F-43m 3C-SiC with Al impurities filling 3.7% of the Si sites (N_Al = 1.8×10²¹ cm⁻³), neutral dopants in a periodic supercell, undoped r2SCAN lattice parameters, without SOC
functional: LAK on r2SCAN geometries
remark: not checked against measurements
dopant scattering potential for holes (rms matrix element times cell volume, between states 0.83 Å⁻¹ apart and 0.26 eV from the band edge): 17 eV Å³

Nb-doped 2H-WSe2 (P63/mmc) with 2% of W sites substituted (3.2×10²⁰ cm⁻³), layered bulk, neutral dopants in a periodic supercell, undoped r2SCAN+rVV10 lattice parameters, without SOC
functional: LAK on r2SCAN+rVV10 geometries
remark: not checked against measurements
dopant scattering potential for holes (rms matrix element times cell volume, between states 1.16 Å⁻¹ apart and 0.22 eV from the band edge): 17 eV Å³

Nb-doped 2H-WS2 (P63/mmc) with 3.12% of W sites substituted (5.7×10²⁰ cm⁻³), layered bulk, neutral dopants in a periodic supercell, undoped r2SCAN+rVV10 lattice parameters, without SOC
functional: LAK on r2SCAN+rVV10 geometries
remark: not checked against measurements
dopant scattering potential for holes (rms matrix element times cell volume, between states 0.57 Å⁻¹ apart and 0.52 eV from the band edge): 87 eV Å³

thallium-doped germanium (Fd-3m) with a substitutional dopant concentration of 6.8×10²⁰ cm⁻³ (1.56 at.%), neutral dopants in a periodic supercell, undoped r2SCAN lattice parameters, without SOC, CBM taken at L
functional: TASK on r2SCAN geometries
remark: not checked against measurements
dopant scattering potential for holes (rms matrix element times cell volume, between states 0.55 Å⁻¹ apart and 0.38 eV from the band edge): 130 eV Å³

Ta-doped 2H-WSe2 (P63/mmc) with 3.12% of W sites substituted (5.0×10²⁰ cm⁻³), layered bulk, neutral dopants in a periodic supercell, undoped r2SCAN+rVV10 lattice parameters, without SOC
functional: LAK on r2SCAN+rVV10 geometries
remark: not checked against measurements
dopant scattering potential for holes (rms matrix element times cell volume, between states 0.95 Å⁻¹ apart and 0.27 eV from the band edge): 45 eV Å³

indium-doped germanium (Fd-3m) with a substitutional dopant concentration of 2.0×10²⁰ cm⁻³ (0.463 at.%), neutral dopants in a periodic supercell, undoped r2SCAN lattice parameters, without SOC, CBM taken at L
functional: TASK on r2SCAN geometries
remark: not checked against measurements
dopant scattering potential for holes (rms matrix element times cell volume, between states 0.37 Å⁻¹ apart and 0.16 eV from the band edge): 130 eV Å³

gallium-doped germanium (Fd-3m) with a substitutional dopant concentration of 8.1×10²⁰ cm⁻³ (1.85 at.%), neutral dopants in a periodic supercell, undoped r2SCAN lattice parameters, without SOC, CBM taken at L
functional: LAK on r2SCAN geometries
remark: not checked against measurements
dopant scattering potential for holes (rms matrix element times cell volume, between states 0.64 Å⁻¹ apart and 0.47 eV from the band edge): 21 eV Å³

Nb-doped 2H-MoS2 (P63/mmc, 12.5% of Mo sites substituted, 2.3×10²¹ cm⁻³), layered bulk, neutral dopants in a periodic supercell, undoped r2SCAN+rVV10 lattice parameters, without SOC
functional: LAK on r2SCAN+rVV10 geometries
remark: not checked against measurements
dopant scattering potential for holes (rms matrix element times cell volume, between states 1.14 Å⁻¹ apart and 0.90 eV from the band edge): 67 eV Å³